N2H4 adsorbed on Rh(211) precovered with 1.7 (EtCp) per nm², 1.78 nm² cell / rev-vdW-DF2 / shortest N–Rh bond length between adsorbate and surface: 2.16 Å / max. N-H bond length (adsorbate): 1.04 Å / internal N-N bond length of the adsorbate: 1.46 Å